DFT results

* Ba4MgSb3O12 in Im-3m: r2SCAN Fermi-level DOS projected onto Ba 5d orbitals (per eV per Ba atom) 0.003, Fermi-level DOS projected onto Sb 5s orbitals (per eV per Sb atom) 0.19, Fermi-level DOS projected onto Sb 5p orbitals (per eV per Sb atom) 0.025, Fermi-level DOS projected onto O 2p orbitals (per eV per O atom) 0.054